At the r²SCAN level, tetragonal Zr₄AlSn (space group I422, tetragonal) shows a partial DOS of Zr 4d states at E_F per eV and Zr atom of 0.89, a partial DOS of Al 3p states at E_F per eV and Al atom of 0.37, a partial DOS of Sn 5s states at E_F per eV and Sn atom of 0.007 and a partial DOS of Sn 5p states at E_F per eV and Sn atom of 0.16.
According to r²SCAN, Pt11In5 (space group P2/m) has a partial DOS of Pt 5d states at E_F per eV and Pt atom of 0.51, a partial DOS of In 5s states at E_F per eV and In atom of 0.085 and a partial DOS of In 5p states at E_F per eV and In atom of 0.11.